First-principles data

| compound | symmetry | method | result |
|---|---|---|---|
| Sm2Mo2O7 | I41/a | r2SCAN+U | electrons per atom (filled shells, Sm 5d) 1.2; band centre from the valence band top (filled shells, Sm 5d) -4.50 eV; electrons per atom (filled shells, Mo 4d) 3.7; band centre from the valence band top (filled shells, Mo 4d) -3.93 eV; electrons per atom (filled shells, O 2p) 4.9; band centre from the valence band top (filled shells, O 2p) -3.99 eV |
| Gd₆Co₂Al | Immm, no. 71 | r²SCAN | electrons per atom (filled shells, Al 3p) 2.4; band centre from the Fermi level (filled shells, Al 3p) -1.48 eV |
| HfTi₂Te | Pnma, no. 62 | r²SCAN | electrons per atom (filled shells, Hf 5d) 3.4; band centre from the Fermi level (filled shells, Hf 5d) -2.33 eV; electrons per atom (filled shells, Ti 3d) 3.0; band centre from the Fermi level (filled shells, Ti 3d) -1.32 eV; electrons per atom (filled shells, Te 5s) 1.6; band centre from the Fermi level (filled shells, Te 5s) -13.61 eV |
| Na₂MnGe₂S₆ | Cc, no. 9 | r²SCAN | electrons per atom (filled shells, Mn 3d) 5.3; band centre from the valence band top (filled shells, Mn 3d) -2.16 eV; electrons per atom (filled shells, Ge 4s) 1.2; band centre from the valence band top (filled shells, Ge 4s) -10.24 eV; electrons per atom (filled shells, Ge 4p) 2.2; electrons per atom (filled shells, S 3p) 4.8 |
| Bi₂O₂(BO₃) | Cmc2₁, no. 36 | r²SCAN | electrons per atom (filled shells, Bi 6s) 1.7; band centre from the Fermi level (filled shells, Bi 6s) -8.40 eV; electrons per atom (filled shells, Bi 6p) 1.2; band centre from the Fermi level (filled shells, Bi 6p) -4.18 eV; electrons per atom (filled shells, B 2p) 1.0; band centre from the Fermi level (filled shells, B 2p) -4.72 eV |
| Ca₃Au₈In | R3m, no. 160 | r²SCAN | electrons per atom (filled shells, Au 5d) 9.7; band centre from the Fermi level (filled shells, Au 5d) -4.80 eV; electrons per atom (filled shells, In 5s) 1.6; band centre from the Fermi level (filled shells, In 5s) -5.09 eV; electrons per atom (filled shells, In 5p) 2.7; band centre from the Fermi level (filled shells, In 5p) -2.63 eV |
| SrAlON | Pca21 | r²SCAN | electrons per atom (filled shells, Al 3p) 0.8; band centre from the valence band top (filled shells, Al 3p) -3.17 eV; electrons per atom (filled shells, O 2p) 5.3; band centre from the valence band top (filled shells, O 2p) -3.26 eV; electrons per atom (filled shells, N 2p) 4.7; band centre from the valence band top (filled shells, N 2p) -2.03 eV |
| Zr₂PtP | P2₁/m, no. 11 | r²SCAN | electrons per atom (filled shells, Zr 4d) 3.0; band centre from the Fermi level (filled shells, Zr 4d) -2.49 eV; electrons per atom (filled shells, Pt 5d) 8.8; band centre from the Fermi level (filled shells, Pt 5d) -4.25 eV; electrons per atom (filled shells, P 3p) 3.8; band centre from the Fermi level (filled shells, P 3p) -4.24 eV |
| Nb6CP2 | P21/c | r²SCAN | electrons per atom (filled shells, Nb 4d) 4.2; band centre from the Fermi level (filled shells, Nb 4d) -2.77 eV; electrons per atom (filled shells, C 2p) 3.1; band centre from the Fermi level (filled shells, C 2p) -4.56 eV; electrons per atom (filled shells, P 3p) 3.5; band centre from the Fermi level (filled shells, P 3p) -5.06 eV |
| Cu(NH3)2Cl2 | Cmcm | r2SCAN+U+rVV10 | electrons per atom (filled shells, Cl 3p) 5.6; band centre from the valence band top (filled shells, Cl 3p) -1.61 eV |
| CaHf₂N₃ | Immm, no. 71 | r²SCAN | electrons per atom (filled shells, Hf 5d) 2.3; band centre from the Fermi level (filled shells, Hf 5d) -4.56 eV; electrons per atom (filled shells, N 2p) 4.2; band centre from the Fermi level (filled shells, N 2p) -4.58 eV |
| LaRuAl₁₁ | C2/m, no. 12 | r²SCAN | electrons per atom (filled shells, Al 3p) 2.1; band centre from the Fermi level (filled shells, Al 3p) -4.21 eV |
| MoPt₄Cu | C2/m, no. 12 | r²SCAN | electrons per atom (filled shells, Mo 4d) 5.1; band centre from the Fermi level (filled shells, Mo 4d) -3.18 eV; electrons per atom (filled shells, Pt 5d) 8.9; band centre from the Fermi level (filled shells, Pt 5d) -3.57 eV; electrons per atom (filled shells, Cu 3d) 9.7; band centre from the Fermi level (filled shells, Cu 3d) -2.43 eV |
| LaRuGa₂ | P2₁/m, no. 11 | r²SCAN | electrons per atom (filled shells, Ga 4s) 1.0; band centre from the Fermi level (filled shells, Ga 4s) -6.80 eV; electrons per atom (filled shells, Ga 4p) 2.0; band centre from the Fermi level (filled shells, Ga 4p) -2.96 eV |
| Zr₆PdIn₂ | P6̄2m, no. 189 | r²SCAN | electrons per atom (filled shells, In 5p) 2.5; band centre from the Fermi level (filled shells, In 5p) -2.03 eV |
| Rb2CaBrCl3 | Immm | r2SCAN+rVV10 | electrons per atom (filled shells, Rb 4p) 6.0; band centre from the valence band top (filled shells, Rb 4p) -8.82 eV; electrons per atom (filled shells, Br 4p) 5.8; band centre from the valence band top (filled shells, Br 4p) -1.12 eV; electrons per atom (filled shells, Cl 3p) 5.8; band centre from the valence band top (filled shells, Cl 3p) -0.82 eV |
| TlGdP₂S₆ | P2₁, no. 4 | r2SCAN+rVV10 | electrons per atom (filled shells, P 3p) 2.9; electrons per atom (filled shells, S 3p) 4.5; band centre from the valence band top (filled shells, S 3p) -2.69 eV |
| BiMg₂RhO₆ | R3, no. 146 | r²SCAN | electrons per atom (filled shells, O 2p) 5.1; band centre from the valence band top (filled shells, O 2p) -3.53 eV |
| Mg₄RhIn₃ | P4/mmm, no. 123 | r²SCAN | electrons per atom (filled shells, Rh 4d) 8.9; band centre from the Fermi level (filled shells, Rh 4d) -2.07 eV; electrons per atom (filled shells, In 5s) 1.4; band centre from the Fermi level (filled shells, In 5s) -5.49 eV; electrons per atom (filled shells, In 5p) 2.7; band centre from the Fermi level (filled shells, In 5p) -3.07 eV |
| Ba₂CuMgSb₂F₁₄ | P1̄, no. 2 | r2SCAN+U | electrons per atom (filled shells, Sb 5p) 1.1; band centre from the valence band top (filled shells, Sb 5p) -4.58 eV; electrons per atom (filled shells, F 2p) 5.7; band centre from the valence band top (filled shells, F 2p) -3.54 eV |
| YRh3As | I4mm | r²SCAN | electrons per atom (filled shells, Y 4d) 1.9; band centre from the Fermi level (filled shells, Y 4d) -2.51 eV; electrons per atom (filled shells, Rh 4d) 8.3; band centre from the Fermi level (filled shells, Rh 4d) -2.44 eV; electrons per atom (filled shells, As 4s) 1.5; band centre from the Fermi level (filled shells, As 4s) -12.39 eV |
| Y₂Zr₄Ga₃C₃ | C2/c, no. 15 | r²SCAN | electrons per atom (filled shells, Y 4d) 1.9; electrons per atom (filled shells, Zr 4d) 2.9; electrons per atom (filled shells, Ga 4s) 1.2; band centre from the Fermi level (filled shells, Ga 4s) -6.15 eV; electrons per atom (filled shells, Ga 4p) 2.3; band centre from the Fermi level (filled shells, Ga 4p) -2.22 eV |
| Cu₆CoSnS₈ | F4̄3m, no. 216 | r²SCAN | electrons per atom (filled shells, Sn 5p) 2.0; electrons per atom (filled shells, S 3p) 4.8; band centre from the Fermi level (filled shells, S 3p) -3.76 eV |
| kappa-Hf₉Mo₄Ni | - | r²SCAN | electrons per atom (filled shells, Hf 5d) 3.0; band centre from the Fermi level (filled shells, Hf 5d) -1.70 eV; electrons per atom (filled shells, Mo 4d) 5.3; band centre from the Fermi level (filled shells, Mo 4d) -2.03 eV; electrons per atom (filled shells, Ni 3d) 8.8; band centre from the Fermi level (filled shells, Ni 3d) -2.63 eV |
| Sr₃Pt₂Ga₃ | Cmcm, no. 63 | r²SCAN | electrons per atom (filled shells, Pt 5d) 9.2; band centre from the Fermi level (filled shells, Pt 5d) -3.36 eV; electrons per atom (filled shells, Ga 4s) 1.5; band centre from the Fermi level (filled shells, Ga 4s) -6.12 eV; electrons per atom (filled shells, Ga 4p) 2.5; band centre from the Fermi level (filled shells, Ga 4p) -2.23 eV |
| LaWGe3 | P63/mmc | r²SCAN | electrons per atom (filled shells, Ge 4s) 1.3; band centre from the Fermi level (filled shells, Ge 4s) -9.35 eV; electrons per atom (filled shells, Ge 4p) 2.7; band centre from the Fermi level (filled shells, Ge 4p) -3.67 eV |
| NpIBr₃ | Pmma, no. 51 | r2SCAN+rVV10 | electrons per atom (filled shells, Np 6d) 2.2; electrons per atom (filled shells, Np 5f) 3.9; band centre from the valence band top (filled shells, Np 5f) -1.08 eV; electrons per atom (filled shells, I 5p) 5.1; band centre from the valence band top (filled shells, I 5p) -1.04 eV; electrons per atom (filled shells, Br 4p) 5.2 |
| Nb₂Ru₅SnB₂ | P4/mbm, no. 127 | r²SCAN | electrons per atom (filled shells, Nb 4d) 3.9; band centre from the Fermi level (filled shells, Nb 4d) -2.75 eV; electrons per atom (filled shells, Ru 4d) 7.3; band centre from the Fermi level (filled shells, Ru 4d) -2.93 eV; electrons per atom (filled shells, Sn 5s) 1.2; band centre from the Fermi level (filled shells, Sn 5s) -8.90 eV |
| CaFeSiO4·H2O | Cc | r2SCAN+U | electrons per atom (filled shells, O 2p) 5.2; band centre from the valence band top (filled shells, O 2p) -4.26 eV |
| Ag₂(SH)Cl | P4mm, no. 99 | r2SCAN+rVV10 | electrons per atom (filled shells, Ag 4d) 9.9; band centre from the valence band top (filled shells, Ag 4d) -2.97 eV; electrons per atom (filled shells, H 1s) 0.5; band centre from the valence band top (filled shells, H 1s) -6.43 eV; electrons per atom (filled shells, S 3p) 4.7; band centre from the valence band top (filled shells, S 3p) -4.25 eV |
| Fr₃Rb₂AuSb₂ | R3̄m, no. 166 | r2SCAN+rVV10 | electrons per atom (filled shells, Rb 4p) 6.0; band centre from the valence band top (filled shells, Rb 4p) -12.31 eV; electrons per atom (filled shells, Au 5d) 9.8; band centre from the valence band top (filled shells, Au 5d) -3.67 eV; electrons per atom (filled shells, Sb 5s) 1.8; band centre from the valence band top (filled shells, Sb 5s) -7.94 eV |
| U₂SbO₂ | I4/mmm, no. 139 | r²SCAN | electrons per atom (filled shells, Sb 5p) 3.6; band centre from the Fermi level (filled shells, Sb 5p) -2.30 eV; electrons per atom (filled shells, O 2p) 4.6; band centre from the Fermi level (filled shells, O 2p) -5.98 eV |